| formula | symmetry | system | method | remark | result |
|---|---|---|---|---|---|
| ScPd$_{6}$Pb$_{2}$ | P$\bar{6}$2m | - | DFT (r2SCAN) | - | single-crystal elastic constant C33 133.8 GPa; single-crystal elastic constant C44 30.19 GPa; ν$_{H}$ 0.374; polycrystalline P-wave velocity 3.776 km s⁻¹; polycrystalline transverse sound velocity 1.692 km s⁻¹; θ$_{D}$^el 218.2 K |
| LaAuGa$_{6}$ | P4/mmm | - | PET-OMAD-S (machine-learned potential) | - | single-crystal elastic constant C44 32.57 GPa; ν$_{H}$ 0.400 |
| Fe$_{6}$IrGa | R$\bar{3}$m | - | hybrid DFT (HSE06) | - | density of states within about 0.2 eV of the Fermi energy 0.223 states/eV per atom; spin polarization ratio near the Fermi energy 19.70 %; largest local magnetic moment (spin contribution) 3.278 Bohr magnetons |
| Ca$_{5}$Mg$_{4}$Al | P4/mmm | - | hybrid DFT (HSE06) | - | density of states within about 0.2 eV of the Fermi energy 0.590 states/eV per atom |
| Sr$_{2}$Pd$_{3}$ZnGe$_{4}$ | P$\bar{4}$m2 | uniaxial strain ∥ [001]: -0.5% | hybrid DFT (HSE06) | - | density of states within about 0.2 eV of the Fermi energy 0.356 states/eV per atom; energy difference ΔE with respect to the unstrained lattice 0.046 meV atom⁻¹; axial stress under uniaxial loading (tensile positive) -0.366 GPa |
| Nb$_{2}$Co$_{3}$Cu | R$\bar{3}$m | +2% isotropic strain within the (10$\bar{1}$0) plane | hybrid DFT (HSE06) | - | V/N 12.9 A^3/atom |
| SnGe$_{2}$SSe$_{5}$ | Cm | +0.8% isotropic strain within the (001) plane | r2SCAN+D3(BJ) | - | V/N 23.8 A^3/atom |
| C$_{10}$H$_{14}$O$_{4}$Pt | P$\bar{1}$ | P = 6 GPa | rVV10 | doubtful | reciprocal of the direction-averaged inverse hole effective mass 1.435 m₀ |
| ZrPd$_{3}$Ge$_{4}$ | Pm | - | MACE-MPA-0 (machine-learned potential) | doubtful: it relaxed to a cell whose proportions differ from the given one's by over 8% | lowest zone-centre optic mode frequency (negative when imaginary) 65.28 cm^-1 |
| antimony telluride | R$\bar{3}$m | fixed Pt$_{2}$Te$_{3}$ cell | HSE06+D3(BJ) | doubtful | density of states within about 0.2 eV of the Fermi energy 0.325 states/eV per atom |
| Ca$_{2}$CO$_{4}$ | Pnma | fixed Ca$_{2}$SiO$_{4}$ cell | sX-LDA | - | calculated electronic band gap 4.51 eV |
| FeNbGe$_{2}$ | Pmmn | moments aligned in the same direction | DFT (PBEsol) | - | lattice parameter along the a axis 3.624 angstrom; cell parameter along the b axis 3.624 angstrom; cell parameter along the c axis 9.049 angstrom; ρ$_{calc}$ 8.216 g/cm³; average nearest-neighbor distance ⟨d$_{NN}$⟩ 2.541 angstrom |